Calculated properties

Calculations on the silylation channel of the gas-phase GeCl$_{4}$ + SiH$_{2}$Cl$_{2}$ reaction leading to GeCl$_{3}$SiHCl$_{2}$ + HCl with transition-state theory with Eckart tunneling on PBE0-D3(BJ)//ωB97X-D3(BJ) (remark: not checked against measurements) yield a log10 k at 100 °C (high-pressure limit, k in cm³ molecule⁻¹ s⁻¹) of -45.4, a log10 k at 200 °C (high-pressure limit, k in cm³ molecule⁻¹ s⁻¹) of -38.8, a log10 k at 300 °C (high-pressure limit, k in cm³ molecule⁻¹ s⁻¹) of -34.5 and a log10 k at 400 °C (high-pressure limit, k in cm³ molecule⁻¹ s⁻¹) of -31.4. With ωB97M-V/C-PCM//B3LYP-D4, we obtain for the aqueous cleavage of the Si-O bond of Si(CH3)-O at a corner of the cage Si4O6, whose other corners bear H (a cluster model of a low-k organosilicate) by H3PO4 (1 M etchant, 3 more waters treated explicitly, associative channel) (remark: this method missed its lab check; the change with temperature is unreliable) a log10 of the Eyring rate constant per bond (s⁻¹) at 80 °C and 1 M etchant of -0.4 and a log10 of the Eyring rate constant per bond (s⁻¹) at 160 °C and 1 M etchant of 0.0. With HSE, we obtain for a vacancy of La in rhombohedral LaAlO3 (R-3c) (in its lowest form at each charge) (remark: rough, as the host's stress is far from linear; the supercell may bias an open shell's anisotropy; not checked against measurements) a change in defect formation energy at -1.5% volumetric strain under hydrostatic deformation, charge state -2, Fermi level at the VBM of -4 meV, a change in defect formation energy at +1.5% volumetric strain under hydrostatic deformation, charge state -2, Fermi level at the VBM of -3 meV, a strain-induced shift in formation energy under +2% in-plane biaxial strain on (001), q = -2, E$_{F}$ = E$_{VBM}$ of -137 meV and a formation enthalpy change of the defect in charge state -2 with uniaxial loading along [100] to -1% strain, preferred orientation, Fermi energy at the valence-band edge of -179 meV. Calculations on the sodium–xenon neutral-atom pair in isolation (lowest-energy electronic solution found, classical scattering integral over the repulsive part of the pair potential, energy as E$_{CM}$) with scalar-relativistic LDA (remark: not checked against measurements; the basis may hold a barely bound electron too tightly) yield a momentum transfer cross-section σ$_{mt}$ at a collision energy of 3000 eV of 0.523 Å². With HSE06 on r2SCAN geometries, we obtain for an In atom (bonded to 5 O at 2.07 to 2.18 Å) (the lower in coupling of 2 such) in amorphous oxide with a metal composition of In:Ga:Zn = 3:2:1 (no defects, quench #1) (remark: such values missed their lab check, which had only other elements; a learned potential made the glass) a ¹¹⁵In nuclear quadrupole coupling constant (C_Q) of 186 MHz. With ωB97X-D3(BJ), we obtain for gaseous MgF(OH) (name: fluoro(hydroxo)magnesium) a vibrational wavenumber in the harmonic approximation (mode 1 out of 6, lowest first) of 131 cm-1, a vibrational wavenumber in the harmonic approximation (mode 2 out of 6, lowest first) of 167 cm-1, a vibrational wavenumber in the harmonic approximation (mode 3 out of 6, lowest first) of 173 cm-1, a vibrational wavenumber in the harmonic approximation (mode 4 out of 6, lowest first) of 586 cm-1, a vibrational wavenumber in the harmonic approximation (mode 5 out of 6, lowest first) of 906 cm-1 and a vibrational wavenumber in the harmonic approximation (mode 6 out of 6, lowest first) of 4088 cm-1. With ωB97M-V/SMD//B3LYP-D4 with no outer waters, we obtain for [TiO(H$_{2}$P$_{2}$O$_{7}$)(H$_{2}$O)$_{3}$](aq) (distorted octahedral, singlet, ligand bound by 2 phosphoryl O, protonated at phosphoryl O ×2; ligand, in any protonation state: pyrophosphate) an E(HOMO) of -11.109 eV, a lowest unoccupied molecular orbital (LUMO) energy (state may be diffuse) of 0.355 eV, an implicit solvation energy of -363.1 kJ mol⁻¹ and an electric dipole moment of 29.20 D. Calculations on the reaction 2 C6H5S* → (C6H5S)2 at a full inhibitor layer of benzenethiol (bound by PhSH → C6H5S* + ½ H2; 5.4 per nm²) on Cu(111) (clean surface) (surface cell area 1.48 nm²) with transition-state theory on r2SCAN+rVV10 (remark: this method missed its lab check on layers' densities and losses; from a constrained structure, not a true saddle; the loss may only thin the layer; with estimated vibrations) yield a log10 of net reaction events per site per second at 150 °C, disregarding competing reactions of -10.6, a log10 of net reaction events per site per second at 250 °C, disregarding competing reactions of -6.0, a log10 of net reaction events per site per second at 350 °C, disregarding competing reactions of -2.8 and a log10 of net reaction events per site per second at 450 °C, disregarding competing reactions of -0.6. With HSE06 on r2SCAN geometries, we obtain for a Ga atom (bonded to 4 O; 3.69 Å from the defect) at an O vacancy (charge +2; the missing O was bonded to 1 In, 1 Ga and 1 Zn; nearest metals Zn at 2.0 Å, Ga at 2.3 Å, In at 2.5 Å, Ga at 3.1 Å and Ga at 3.3 Å) in a-InGaZnO$_{4}$ (remark: such values missed their lab check; a learned potential made the glass) a ⁷¹Ga quadrupole coupling C_Q (eQV_zz/h) of -10.2 MHz. With B2GP-PLYP-D3(BJ)//ωB97X-D3(BJ), we obtain for the gas-phase dissociative electron attachment e⁻ + Te(vinyl)Cl → Te(vinyl) + Cl⁻ (remark: not checked against measurements) a 0 K thermochemical limit for the reaction of -0.96 eV. With rev-vdW-DF2, we obtain for the reaction MoH2Cp2* → MoH2(cyclo[CCHCHCHCH])(Cp)* + H* on Si-terminated Mo3Si(110) (remark: this method missed its lab check) a transition-state energy relative to the adsorbed reactant of 0.20 eV and an E$_{a}$,app (from the gas-phase reactant) of -1.23 eV. Calculations on HfCl⁻ formation by gas-phase elimination of atomic O from HfOCl⁻ with ωB97M-V//ωB97X-D3(BJ) (remark: not checked against measurements) yield an E$_{diss}$ at 0 K of 8.97 eV. Calculations on the gas-phase dissociative ionization e⁻ + Rh(C4H6) → Rh⁺ + 1,3-C4H6 + 2 e⁻ (ligand: butadiene) with CCSD(T)//ωB97X-D3(BJ) (remark: not checked against measurements; a large triples correction; an atom's spin-orbit lowering may be too small) yield a 0 K thermochemical limit for the reaction of 9.59 eV. Calculations on the acid dissociation [NbOCl(OH)2(H2O)2] ⇌ [NbOCl(OH)3(H2O)]⁻ + H⁺ in water with ωB97M-V/SMD//B3LYP-D4 with 12 explicit outer waters (remark: this method missed its lab check; the method's mean absolute error on like measurements is 1.6 log units) yield an acidity constant pK_a at 25 °C of 1.5 and a standard Gibbs free energy change for the reaction at 25 °C of 8.6 kJ mol⁻¹. Calculations on an In atom (neighbours O at 2.10, 2.13, 2.19, 2.20, 2.27 and 2.37 Å; nearest metal In at 3.06 Å; 5.25 Å from the defect) at an O vacancy (charge +1; the missing O was bonded to 2 In and 1 Zn; nearest metals In at 2.1 Å, In at 2.3 Å, Zn at 2.3 Å, In at 3.0 Å and In at 3.2 Å) in amorphous oxide with a metal composition of In:Ga:Zn = 2:1:3 with HSE06 on r2SCAN geometries (remark: not checked against measurements; a learned potential made the glass; this method's Ga and In couplings were 30 to 70% too small in two measured radicals; the isotropic part lacks core polarization; this form is never the stable one in HSE06) yield an isotropic hyperfine interaction with the indium-115 nucleus of 91.0 MHz, a smallest-magnitude principal value of the ¹¹⁵In hyperfine tensor of 87.0 MHz, a ¹¹⁵In hyperfine coupling tensor principal component (intermediate in magnitude) of 87.0 MHz and a ¹¹⁵In A-tensor principal value (largest by absolute value) of 98.0 MHz. With r2SCAN+rVV10, we obtain for the reaction Ru(EtCp)(dmpd) → Ru(EtCp)* + dmpd* (Ru(EtCp)(dmpd) = (2,4-dimethylpentadienyl)(ethylcyclopentadienyl)ruthenium) on amorphous Ta$_{2}$O$_{5}$ surface with an OH density of 4.7 nm⁻² (surface cell area 1.27 nm²) (remark: not checked against measurements; one patch of a glass that a learned potential made; the slab has a lower form) an energy change of reaction from isolated reactants to adsorbed products of 1.35 eV. With PBE0-D3(BJ)//ωB97X-D3(BJ), we obtain for the gas-phase ion-pair formation e⁻ + MoCl4(PMe3)2 → MoCl4(PMe3)⁻ + PMe3⁺ + e⁻ (remark: not checked against measurements) a 0 K thermochemical limit for the reaction of 6.40 eV. Calculations on the gas-phase dissociation THF → C4H7O (SMILES [CH]1CCCO1) + H (parent molecule: tetrahydrofuran) with r2SCAN-D4//ωB97X-D3(BJ) (remark: not checked against measurements) yield a bond dissociation energy at 0 K of 3.71 eV. With RPBE//rev-vdW-DF2, we obtain for the reaction ScCl3* + Al* → ScCl2* + AlCl* on Al/Sc-terminated Al3Sc(111) (remark: this method puts whole depositions too far uphill) a ΔE$_{rxn}$ (species adsorbed separately) of 0.44 eV. With rev-vdW-DF2//r2SCAN+rVV10, we obtain for SiMe3(NMe2) adsorbed on GaN(0001), with OH on three in four of the top Ga atoms and H2O on the rest (coverage 0.95 per nm², reacted: SiC5H16N (with H from the surface, unbound)) (remark: not checked against measurements; the slab has an unscreened polarization field; the surface is metastable, as it has a lower form; other products may be lower) an energy of reactive adsorption from the gas phase, negative for exothermic adsorption of -0.78 eV. Calculations on near-interfacial V_O defect with one N atom added, a-SiO$_{2}$ on a-InGaZnO$_{4}$, model #2 (d$_{int}$ = 2.3 Å (in a-InGaZnO$_{4}$, from interface #1)) with HISS (remark: one site in one model; a metastable level in HSE06; the glass itself may hold the carrier; the same calculation in HSE06 missed its lab check) yield a (0/-1) charge transition level above the a-InGaZnO$_{4}$ VBM of 2.57 eV. With LAK + Boltzmann transport with a constant mean free path, we obtain for Sr$_{3}$Tl$_{5}$ (Cmcm, no. 63) (relaxed using the r2SCAN functional, b the shortest axis and c the longest) (remark: the same calculation in r2SCAN missed its lab check) a Hall carrier density at 295 K from the absolute value of the average Hall coefficient of 1.89 ×10²² cm⁻³ and a Hall mobility at 295 K divided by the mean free path in nm of 1.08 cm2/V·s. Calculations on the aqueous cleavage of the Si-N bond of SiCl(OH)2-NHSiH3 (a cluster model of nitride with leftover Cl) by OH⁻ (1 M etchant, 3 more waters treated explicitly, associative channel) with r2SCAN-D4/SMD//B3LYP-D4 (remark: this method missed its lab check) yield a G(reactant complex) − G(separated reactants) at 25 °C of -26.8 kJ mol⁻¹, a relative Gibbs energy of TS1 (Si-O bond forming and H transfer, 25 °C, separated reactants taken as zero) of 34.9 kJ mol⁻¹, a ΔG of the adduct intermediate with respect to the separate reactants at 25 °C of -23.1 kJ mol⁻¹, a ΔG(TS2, Si–N cleavage + 2 H transfers) vs. separated reactants at 25 °C of 35.7 kJ mol⁻¹ and a Gibbs free energy of the product complex relative to the separated reactants at 25 °C of -57.3 kJ mol⁻¹. Calculations on gaseous ZrOBr⁺ (singlet, cation of: bromooxozirconium) with ωB97X-D3(BJ) yield a zero-point vibrational energy of 0.100 eV.